DFT results

| Formula | Symmetry | Method | Compression modulus [GPa] |
|---|---|---|---|
| LaZn5 | P6/mmm | DFT-r2SCAN | 81 |
| delafossite LuAgO2 | - | DFT-r2SCAN | 123 |
| ThSc2Mg | P4/mmm | DFT-r2SCAN | 50 |
| Ba2Cu(AsO4)2 | C2/m | r2SCAN+U | 59 |